r2SCAN run on Ag3P2Te (P21/c) finished: density ρ = 6.43 g/cc, E_hull (compound itself excluded from the hull) = 32 meV/atom, cohesion energy = 2.99 eV per atom
r2SCAN+rVV10 run on CrRbSe₄Sn (Pm) finished: calculated bandgap = 0.8 eV
r2SCAN run on Th2TcOs (Fm-3m) finished: ΔHf = -0.1 eV per atom
phonons alone in PBEsol, at 300 K run on CaCuN (P4/mmm) finished: electron mean free path at room temperature = 6.0 nm